Simulation summary

NiReB₂ [Amm2]
functional: HSE
average DOS within approximately ±0.2 eV of the Fermi level: 0.207 states/eV per atom
avg. Fermi velocity v_F: 5.381 10⁵ m/s
G_Hill: 142.9 GPa
E_VRH: 375.9 GPa
ν_H: 0.315
longitudinal wave speed c_L in a polycrystal: 6.550 km s⁻¹

TaWS2Se2 [P3m1]
functional: HSEsol
average DOS within approximately ±0.2 eV of the Fermi level: 0.350 states/eV per atom

Hf₂SiN [Immm]
functional: r²SCAN
volume per atom: 15.2 A^3/atom

B2 NiMn [Pm-3m], +4.5% uniaxial strain along [111]
functional: HSE
remark: without LO-TO splitting
highest-frequency Γ mode without LO–TO splitting: 257 1/cm